Computed values

compound & space group & method & lowest ω$_{opt}$(Γ) (< 0 if imaginary) [cm^-1] \\
\hline
monoclinic Au$_2$Ag$_3$In$_2$ & C2/m, No. 12 & PET-MAD-S 1.6 (machine-learned potential) & 43.38 \\
orthorhombic RbBeF$_3$ & P2$_1$2$_1$2$_1$, No. 19 & PBEsol & 27.17 \\